formula, space group, theory, result
gallium telluride, "C2/m, No. 12", r2SCAN+rVV10, hole density of states mass 0.40 m_e; effective density of valence states at 300 K 6.4e+18 per cm³; distance to the next valence band 0.95 eV
CaCl2F2, "C2/m, No. 12", r2SCAN+rVV10, hole density of states mass 12 m_e; effective density of valence states at 300 K 1.1e+21 per cm³; distance to the next valence band 0.50 eV
Te3SeO8, "P-1, No. 2", r2SCAN+rVV10, hole density of states mass 4.4 m_e; effective density of valence states at 300 K 2.3e+20 per cm³; distance to the next valence band 0.09 eV
AgBSe2, "C2/m, No. 12", r2SCAN+rVV10, hole density of states mass 0.80 m_e; effective density of valence states at 300 K 1.8e+19 per cm³; distance to the next valence band 1.95 eV
HfGe2F8, "C2/m, No. 12", r2SCAN+rVV10, hole density of states mass 5.2 m_e; effective density of valence states at 300 K 3e+20 per cm³; distance to the next valence band 0.28 eV
Ge3As2P, C2/m, r2SCAN+rVV10, hole density of states mass 0.87 m_e; effective density of valence states at 300 K 2.1e+19 per cm³; distance to the next valence band 0.48 eV
CaAu2GeSe4, "I222, No. 23", r2SCAN+rVV10, hole density of states mass 0.81 m_e; effective density of valence states at 300 K 1.8e+19 per cm³; distance to the next valence band 0.59 eV
C14H14Cu2I2N4, "P-1, No. 2", r2SCAN+rVV10, hole density of states mass 7.8 m_e; effective density of valence states at 300 K 5.4e+20 per cm³; distance to the next valence band 0.11 eV
bismuth disulfide, "C2/m, No. 12", r2SCAN+rVV10, hole density of states mass 4.3 m_e; effective density of valence states at 300 K 2.2e+20 per cm³; distance to the next valence band 0.04 eV
Pd2Te3, "Cmcm, No. 63", r2SCAN+rVV10, hole density of states mass 1.6 m_e; effective density of valence states at 300 K 5e+19 per cm³; distance to the next valence band 0.00 eV
KP15, P-1, r2SCAN+rVV10, hole density of states mass 4.8 m_e; effective density of valence states at 300 K 2.6e+20 per cm³; distance to the next valence band 0.05 eV
Al2Si2O5(OH)4, "Cc, No. 9", r2SCAN+rVV10, hole density of states mass 17 m_e; effective density of valence states at 300 K 1.7e+21 per cm³; distance to the next valence band 0.00 eV
Gd2Sc2BI5, C2/m, r2SCAN+rVV10, hole density of states mass 1.8 m_e; effective density of valence states at 300 K 6.1e+19 per cm³; distance to the next valence band of its spin 0.02 eV
Pb2MgBr6, "C2/m, No. 12", r2SCAN+rVV10, hole density of states mass 1.1 m_e; effective density of valence states at 300 K 2.7e+19 per cm³; distance to the next valence band 0.06 eV
NaYbMnO3, "Cmcm, No. 63", r2SCAN+U, hole density of states mass 7.7 m_e; effective density of valence states at 300 K 5.4e+20 per cm³; distance to the next valence band of its spin 0.00 eV
Sr2Sn(Se4)(OH)6·6H2O, P-1, r2SCAN+rVV10, hole density of states mass 3.7 m_e; effective density of valence states at 300 K 1.8e+20 per cm³; distance to the next valence band 0.72 eV
C5H13KN2O9P2, "P-1, No. 2", r2SCAN+rVV10, hole density of states mass 8.6 m_e; effective density of valence states at 300 K 6.3e+20 per cm³; distance to the next valence band 0.06 eV
NH4Sb(PO4)F·H2O, "P-1, No. 2", r2SCAN+rVV10, hole density of states mass 3.5 m_e; effective density of valence states at 300 K 1.6e+20 per cm³; distance to the next valence band 0.00 eV
ThI2Cl2, "C2/m, No. 12", r2SCAN+rVV10, hole density of states mass 2.8 m_e; effective density of valence states at 300 K 1.2e+20 per cm³; distance to the next valence band 0.05 eV
NiP2S6, "C2, No. 5", r2SCAN+rVV10, hole density of states mass 3.8 m_e; effective density of valence states at 300 K 1.8e+20 per cm³; distance to the next valence band 0.14 eV
BiSbI6, "C2, No. 5", r2SCAN+rVV10, hole density of states mass 4.1 m_e; effective density of valence states at 300 K 2.1e+20 per cm³; distance to the next valence band 0.27 eV
NiTeI2, "P2_1/m, No. 11", r2SCAN+U+rVV10, hole density of states mass 0.86 m_e; effective density of valence states at 300 K 2e+19 per cm³; distance to the next valence band of its spin 0.13 eV
UVCl6, C2/m, r2SCAN+U+rVV10, hole density of states mass 22 m_e; effective density of valence states at 300 K 2.6e+21 per cm³; distance to the next valence band of its spin 0.00 eV
ordered Ba0.5Ca0.5I2, "P2/m, No. 10", r2SCAN+rVV10, hole density of states mass 1.1 m_e; effective density of valence states at 300 K 3.1e+19 per cm³; distance to the next valence band 0.28 eV